Simulation summary

When the band of the N-N stretch of NH2 bonded to Mo and N (mixed with the wag of NH2 bonded to Mo and N; one mode per cell) at the reacting site after the step N2H4 → NHNH2* + H* (N2H4 dissociates at a bond to H) on Mo(110) with 0.5 ML O in threefold hollows, (2×1) (1.1 nm² surface cell) is calculated with rev-vdW-DF2 (remark: such values missed their lab check in r2SCAN+rVV10; the product may have lower forms), the ω<sub>harm</sub> is 974 cm^-1. When S on O's site next to interstitial Cu in monoclinic HfO2 (P21/c) (charge +1, on the O site with 3 Hf at 2.04 to 2.14 Å) is calculated with r2SCAN (remark: such values missed their lab check), the initial-state chemical shift of the oxygen 1s binding energy for one atom 3.0 Å from the centre of the defect, referenced to the perfect lattice is 0.03 eV, the initial-state chemical shift of the oxygen 1s binding energy for one atom 3.4 Å from the centre of the defect, referenced to the perfect lattice is 0.10 eV, the initial-state chemical shift of the oxygen 1s binding energy for one atom 3.5 Å from the centre of the defect, referenced to the perfect lattice is 0.13 eV, the initial-state chemical shift of the oxygen 1s binding energy for one atom 3.6 Å from the centre of the defect, referenced to the perfect lattice is 0.29 eV, the initial-state chemical shift of the oxygen 1s binding energy for one atom 4.1 Å from the centre of the defect, referenced to the perfect lattice is 0.36 eV and the initial-state chemical shift of the oxygen 1s binding energy for one atom 4.2 Å from the centre of the defect, referenced to the perfect lattice is 0.34 eV. We ran HSE06 on r²SCAN geometries on a Ga atom (bonded to 5 O; 3.48 Å from the defect) at an O vacancy with one H 3.0 Å away (charge +1; as H on metal; the missing O was bonded to 2 In and 2 Ga; the metals nearest to the vacant site are In at 2.2 Å, Ga at 2.4 Å, Ga at 2.4 Å, In at 2.8 Å and Ga at 3.4 Å) in amorphous indium gallium oxide with an atomic In:Ga ratio of 1:1 (remark: such values missed their lab check; a learned potential made the glass) and found that its ⁷¹Ga quadrupolar coupling constant C_Q is 29.0 MHz. When an extra In atom in amorphous Ta40W35Si25 (relaxed from the largest voids, mean over sites) is calculated with PBEsol on r²SCAN geometries (remark: the same calculation in r2SCAN missed its lab check; a learned potential made the glass; some hops end in hardly any well; an estimate, as the glass settled further at some sites; single hops understate the barrier to diffusion), the solution energy at the easiest hop's saddle against bulk In is 3.57 eV. We ran harmonic transition-state theory on RPBE//rev-vdW-DF2 on the reaction Ru(C2H5)Cp(CO)2* → Ru(C2H5)(CO)2* + (Cp)* on Ru(0001) precovered with 1.9 (Cp) per nm² (1.59 nm² cell) (remark: DFT didn't follow the whole path; may be too fast, as any rise to the separated fragments isn't counted; the reactant is unbound in this method, so this means little) and found that its log10 of the forward rate constant in s⁻¹ at 200 °C is 0.3, its log10 of the forward rate constant in s⁻¹ at 300 °C is 2.5 and its log10 of the forward rate constant in s⁻¹ at 400 °C is 4.1. We ran PBEsol on rock salt AlN with Li on 8.33% of the cation sites and Hf on 16.7% of the cation sites (stress-free, one quasi-random Al36Hf8Li4N48 cell) (remark: not checked against measurements) and found that its a is 4.173 Å. We ran B2GP-PLYP-D3(BJ)//ωB97X-D3(BJ) on gaseous Ru(CO)4(py) (name: tetracarbonyl(pyridine)ruthenium) (remark: not checked against measurements) and found that its ionization energy without geometry relaxation is 7.70 eV, its first adiabatic ionization energy is 6.77 eV, its vertical electron affinity is 0.39 eV, its adiabatic electron affinity (anion is a weakly bound complex of fragments) is 1.17 eV and its vertical detachment energy of the anion (weakly bound fragments) is 2.77 eV. When a single S atom adsorbed on Rh(110) is calculated with transition-state theory on RPBE with PBEsol's prefactor (remark: the same calculation in r2SCAN+rVV10 missed its lab check on barriers), the rate constant k<sub>hop</sub>(25 °C) per path, second easiest direction is 4600 s⁻¹, the rate constant k<sub>hop</sub>(100 °C) per path, second easiest direction is 240000 s⁻¹, the rate constant k<sub>hop</sub>(250 °C) per path, second easiest direction is 2.1e+07 s⁻¹ and the rate constant k<sub>hop</sub>(400 °C) per path, second easiest direction is 2.6e+08 s⁻¹. We ran harmonic transition-state theory on optB88-vdW//rev-vdW-DF2 on the reaction Al(CH3)3* + RuF5* → Al(CH3)3F* + RuF4* on the Al/Ru-terminated RuAl(110) surface (remark: the same calculation in rev-vdW-DF2 missed its lab check on barriers; a bond is so stretched that an adsorbate may be little more than its pieces; only an estimate, as no saddle converged) and found that its log10 of the backward rate constant in site⁻¹ s⁻¹ at 300 °C and unit coverages is -4.7. When SnO2 (P42/mnm) (rutile-type structure, in shear on (110) along [001], other stresses relaxed) is calculated with r2SCAN, the shear modulus G at small strain is 99 GPa. When a free-standing (100) film of 6 cation layers cut from cubic (Fm-3m) ZrO2 (with 1 H2O taken up on each face per 26 Å² cell) is calculated with PBEsol on r²SCAN+rVV10 geometries (remark: not checked against measurements; the film left that phase as it relaxed, and what it became depends on the search; sensitive to the arrangement of H), the magnitude of the vacuum-level step across the film is 0.00 eV. When an In atom (bonded to 5 O; 3.67 Å from the defect) at an O vacancy holding one H (charge -1; as H on metal; the missing O was bonded to 4 In; nearest metals In at 1.9 Å, In at 2.1 Å, In at 2.4 Å, In at 2.9 Å and Ga at 3.5 Å) in amorphous multicomponent oxide with In, Ga and Zn cations in a mole ratio of 3:2:1 is calculated with r2SCAN (remark: such values missed their lab check, which had only other elements; a learned potential made the glass; it may ionize in a larger cell; metals trap two of the electrons, and in HSE06 such forms are almost never as stable as charge +1), the ¹¹⁵In quadrupolar coupling constant C_Q is 260 MHz and the asymmetry η<sub>Q</sub> of the quadrupole coupling tensor is 0.58. When an O atom (bonded to 3 Ga; 3.91 Å from the defect) at interstitial H (charge -1; as a hydroxyl; nearest metals Ga at 2.4 Å, In at 2.7 Å, Ga at 2.8 Å, Ga at 3.1 Å and Ga at 3.2 Å) in amorphous In-Ga oxide (In:Ga = 1:2) is calculated with LAK on r²SCAN geometries (remark: such values missed their lab check; a learned potential made the glass; metals trap two of the electrons, and in HSE06 such forms are almost never as stable as charge +1; includes a lasting rearrangement of the glass), the ¹⁷O quadrupole coupling constant (C_Q) is 6.28 MHz. We ran LC-ωPBE-D3(BJ)/SMD//B3LYP-D4 on the combined attack of HF(aq) and H<sub>3</sub>O⁺(aq) that cleaves the Si–N bond in silicon nitride modeled as the cluster SiF<sub>3</sub>-NHSi(NH<sub>2</sub>)<sub>3</sub> (3 extra explicit H2O, [preassociated etchant] = 1 M, associative mechanism) (remark: this method missed its lab check; the change with temperature is unreliable; ωB97M-V's Si-N barriers are far below those from measured etch rates) and found that its log₁₀(k<sub>TST</sub>/s⁻¹) per bond (80 °C, [preassociated etchant] = 1 M) is 6.9. When Si on the Al site paired with Mg on the Al site in aluminum nitride (charge state +1, C1 symmetry) is calculated with r2SCAN, the mean Si–N distance (defect Si to 4 N neighbours) is 1.772 Å and the total magnetic moment (spin contribution) is 1 Bohr magnetons. We ran r²SCAN+rVV10 on a short-circuited Mo(110)/HfO<sub>2</sub>(001)/Mo(110) capacitor with a polar Pca2_1 film (8 cation planes thick, bcc Mo strained to fit the film, abrupt single-domain model, polarization counted from cubic fluorite, with 1/2 H added for each outermost cation at its top interface, polarized away from the top interface, at the interface that the polarization points away from) (remark: not checked against measurements) and found that its number of contacts per unit area between film Hf and electrode Mo atoms is 22.9 per nm², its shortest Hf(film)–Mo(electrode) distance is 2.93 Å and its mean contact distance d(Hf_film–Mo_electrode) is 3.43 Å. We ran HSE06 on Li on Mg's site next to Sc on Mg's site in MgO (Fm-3m) (charge +1, spin 1/2, about Cs symmetry, nucleus: Sc with 6 O at 2.06 to 2.13 Å, part of the defect, 3.6 Å from the atom with the most spin) (remark: transition-metal guests' couplings missed their lab check; HSE06, which gave the structure, may spread the hole too far) and found that its smallest-magnitude principal value of the ⁴⁵Sc hyperfine tensor is -0.10 MHz, its scandium-45 principal hyperfine parameter of second-largest magnitude is -0.97 MHz, its principal ⁴⁵Sc hyperfine coupling constant (largest in magnitude) is -1.05 MHz and its ⁴⁵Sc contact hyperfine coupling due to core spin polarization is 0.12 MHz. We ran harmonic transition-state theory on RPBE//rev-vdW-DF2 on the reaction HiPr-amd* → iPr-amd* + H* on Al/Cu-terminated η2-CuAl(001) (axes b < c < a) (HiPr-amd: N,N'-diisopropylacetamidine, iPr-amd: N,N'-diisopropylacetamidinate) (remark: the barrier may be far too high, as the path may not begin at the reactant's lowest pose) and found that its log10 of the forward rate constant in s⁻¹ at 200 °C is 5.7, its log10 of the forward rate constant in s⁻¹ at 300 °C is 7.2, its log10 of the forward rate constant in s⁻¹ at 400 °C is 8.3, its log10 of the backward rate constant in site⁻¹ s⁻¹ at 300 °C and unit coverages is -0.4 and its log10 of the reactive uptake coefficient per gas-surface collision at T = 300 °C is -11.9. When an ordered monolayer of the sulfonic acid C10H5F17O3S (R-SO3H → RSO3* + H*, R = 1H,1H,2H,2H-perfluorodecyl, H* on a surface anion) on bare rutile TiO<sub>2</sub>(110) (2.09 molecules/nm², 2 per cell) is calculated with r²SCAN+rVV10 on rev-vdW-DF2 geometries (remark: not checked against measurements; sensitive to the slab's thickness), the grafting energy per molecule from the vapour onto the ungrafted surface (favourable when negative) is -3.33 eV. When the etch step (*O)SiF3 + HF(g) + NH3(g) → *OH + NH3(g) + SiF4(g) (HF breaking the last Si-O back bond, with NH3 as the proton's relay; once the site has reacted with 2 HF) on amorphous SiO<sub>2</sub> with 4.1 × 10¹⁴ F atoms/cm² (reacting Si initially has nearest neighbors F at 1.56, 1.57 and 1.57 Å and O at 1.60 Å and loses its bond to the one at 1.60 Å, 1.45 nm² cell) is calculated with HSE06-D3(BJ)//r²SCAN+rVV10 (remark: one edge is a state of the slab's back; one patch of a glass that a learned potential made; one site of one small amorphous model; the surface is metastable, as it has a lower form), the computed gap between the highest occupied and lowest unoccupied levels of the thin slab before reaction, including surface states is 7.71 eV, the position of the slab's highest filled level prior to reaction, with the vacuum level set to zero is -9.67 eV, the vacuum-referenced lowest unoccupied eigenvalue of the slab prior to the step is -1.96 eV, the computed band gap E<sub>g</sub> of the thin slab after reaction (surface states included, any gas-phase product removed) is 7.60 eV, the E<sub>HOMO</sub> of the reacted slab (E<sub>vac</sub> = 0, any gas product removed) is -9.43 eV and the bottom of the slab's unoccupied states relative to vacuum at the end of the step, with any evolved gas removed is -1.83 eV. We ran rev-vdW-DF2 on yttrium on the boron site in freestanding monolayer h-BN (remark: the electrons may not be bound; such values missed their lab check) and found that its E(-/0) - E<sub>VBM</sub> is 3.99 eV and its ε(0/-1) − E<sub>vac</sub> is -1.99 eV. When diffusion of the pair of substitutional Cl and a vacancy on Cu sites along the (112)[1-10] symmetric tilt grain boundary in θ-CuAl2 is calculated with RPBE (remark: not checked against measurements; a path might leave an antisite behind; the defect's lowest form includes an antisite, and might come apart; a lower path may exist), the minimum migration barrier over directions, relative to the bulk value is 1.04 eV and the migration barrier in the easiest direction minus the bulk's, plus the segregation energy is -0.17 eV. We ran rev-vdW-DF2//r²SCAN+rVV10 on NH<sub>2</sub> on the bare (11-20) face of 4H-SiC (associative (non-dissociative) adsorption at 0.93 nm⁻²) (remark: the same calculation in r2SCAN+rVV10 missed its lab check) and found that its E<sub>ads</sub> (negative for stable adsorption) is -3.39 eV. When sphalerite-type Al<sub>0.67</sub>Sc<sub>0.33</sub>N with Mg and Hf occupying 4.17% and 4.17% of the cation sublattice, respectively (0 GPa, Al<sub>28</sub>Sc<sub>16</sub>Hf<sub>2</sub>Mg<sub>2</sub>N<sub>48</sub> quasirandom supercell, single configuration) is calculated with PBEsol (remark: the same calculation in HSE06 missed its lab check), the computed bandgap (counting any defect levels) is 2.5 eV.